C16H12O3 in P21 / r2SCAN+rVV10 / effective electron mass in the b direction 0.94 m0 / m_e* at 10° from a 46 m0